First-principles data

r2SCAN+U gives monoclinic Co6Zn2Sr12O25 (C2/m, monoclinic) a D_calc of 5.39 g/cm3 and a ΔE vs. competing phases of 27 meV per atom. DFT (r2SCAN) gives orthorhombic Ti3HfN (Pmn2_1, orthorhombic) a D_calc of 7.18 g/cm3, a ΔE vs. competing phases of 53 meV per atom, a cohesive energy (E_coh) of 5.88 eV/atom and a density of states at the Fermi energy of 0.59 per eV per atom. r2SCAN+rVV10 gives orthorhombic AlSr3As3 (Cmce, orthorhombic) a D_calc of 4.29 g/cm3, a ΔE vs. competing phases of -41 meV per atom and a cohesive energy (E_coh) of 3.96 eV/atom. Experimentally, AlSr3As3 (orthorhombic) has a density of 4.29 g/cm³ (200 K, from X-ray cell). DFT (r2SCAN) gives Li6Sn2O7 (P-1) a D_calc of 4.23 g/cm3, a ΔE vs. competing phases of 11 meV per atom and a cohesive energy (E_coh) of 4.41 eV/atom. r2SCAN+U predicts that tetragonal FeBa3SbO7 (I4mm, tetragonal) has a D_calc of 6.43 g/cm3 and a ΔE vs. competing phases of 2 meV per atom. r2SCAN+U gives trigonal FeBaTeO6 (P312, trigonal) a D_calc of 5.14 g/cm3 and a ΔE vs. competing phases of 13 meV per atom. DFT (r2SCAN) predicts that cubic PdLiH3 (Pm-3m, cubic) has a D_calc of 4.58 g/cm3, a ΔE vs. competing phases of 11 meV per atom, a cohesive energy (E_coh) of 2.84 eV/atom and a density of states at the Fermi energy of 0.11 per eV per atom. DFT (r2SCAN) predicts that orthorhombic Cr3CAs (Cmcm, orthorhombic) has a D_calc of 6.41 g/cm3, a ΔE vs. competing phases of 57 meV per atom, a cohesive energy (E_coh) of 4.30 eV/atom and a density of states at the Fermi energy of 0.31 per eV per atom. r2SCAN+U gives monoclinic Ni4O9P2 (P2_1/c, monoclinic) a D_calc of 4.67 g/cm3 and a ΔE vs. competing phases of 38 meV per atom. DFT (r2SCAN) gives orthorhombic ZrGaNaO4 (Pmc2_1, orthorhombic) a D_calc of 5.23 g/cm3, a ΔE vs. competing phases of 93 meV per atom and a cohesive energy (E_coh) of 5.68 eV/atom. DFT (r2SCAN) gives monoclinic SnIn4Co2Zr4 (P2/m, monoclinic) a D_calc of 7.88 g/cm3, a ΔE vs. competing phases of 22 meV per atom, a cohesive energy (E_coh) of 4.51 eV/atom and a density of states at the Fermi energy of 0.28 per eV per atom. DFT (r2SCAN) predicts that Mn5Co3 (Cmmm) has a D_calc of 7.66 g/cm3, a ΔE vs. competing phases of 53 meV per atom, a cohesive energy (E_coh) of 3.95 eV/atom and a density of states at the Fermi energy of 0.25 per eV per atom. DFT (r2SCAN) predicts that monoclinic FeScY2Ge3 (C2/m, monoclinic) has a D_calc of 5.87 g/cm3, a ΔE vs. competing phases of 66 meV per atom, a cohesive energy (E_coh) of 4.84 eV/atom and a density of states at the Fermi energy of 0.40 per eV per atom. r2SCAN+rVV10 predicts that orthorhombic ordered HgTe0.75Se0.25 (Pmn2_1, orthorhombic) has a D_calc of 7.89 g/cm3, a ΔE vs. competing phases of 16 meV per atom, a cohesive energy (E_coh) of 1.82 eV/atom and a density of states at the Fermi energy of 0.00 per eV per atom. DFT (r2SCAN) gives orthorhombic IrY3O (Cmcm, orthorhombic) a D_calc of 7.76 g/cm3, a ΔE vs. competing phases of 82 meV per atom, a cohesive energy (E_coh) of 6.15 eV/atom and a density of states at the Fermi energy of 0.59 per eV per atom. rev-vdW-DF2 gives rhombohedral Sn3Te4 (R-3m, rhombohedral) a D_calc of 6.43 g/cm3 and a density of states at the Fermi energy of 0.641 per eV per atom. r2SCAN+rVV10 gives tetragonal InMg2CuSe4 (I-42m, tetragonal) a D_calc of 4.49 g/cm3, a ΔE vs. competing phases of 31 meV per atom and a cohesive energy (E_coh) of 3.63 eV/atom. DFT (r2SCAN) predicts that VTcGa (I4mm) has a D_calc of 8.66 g/cm3, a ΔE vs. competing phases of 18 meV per atom, a cohesive energy (E_coh) of 4.99 eV/atom and a density of states at the Fermi energy of 0.32 per eV per atom. DFT (r2SCAN) gives Rb2KAlO3 (Cmme) a D_calc of 3.74 g/cm3, a ΔE vs. competing phases of 16 meV per atom and a cohesive energy (E_coh) of 4.18 eV/atom. DFT (r2SCAN) predicts that cubic ReMoTa2 (Fm-3m, cubic) has a D_calc of 16.31 g/cm3, a ΔE vs. competing phases of -16 meV per atom, a cohesive energy (E_coh) of 7.66 eV/atom and a density of states at the Fermi energy of 0.46 per eV per atom. DFT (r2SCAN) predicts that monoclinic V5Te4 (C2/m, monoclinic) has a D_calc of 6.29 g/cm3, a ΔE vs. competing phases of 27 meV per atom, a cohesive energy (E_coh) of 4.14 eV/atom and a density of states at the Fermi energy of 0.16 per eV per atom. DFT (r2SCAN) gives cubic MnHf (Fd-3m, cubic) a D_calc of 11.03 g/cm3, a ΔE vs. competing phases of 13 meV per atom, a cohesive energy (E_coh) of 4.93 eV/atom and a density of states at the Fermi energy of 0.72 per eV per atom. DFT (r2SCAN) predicts that orthorhombic MoTiN2 (Pnma, orthorhombic) has a D_calc of 7.20 g/cm3, a ΔE vs. competing phases of 143 meV per atom, a cohesive energy (E_coh) of 6.07 eV/atom and a density of states at the Fermi energy of 0.38 per eV per atom. r2SCAN+rVV10 gives tetragonal BeHgTe2 (I-42d, tetragonal) a D_calc of 6.97 g/cm3, a ΔE vs. competing phases of 13 meV per atom and a cohesive energy (E_coh) of 2.71 eV/atom.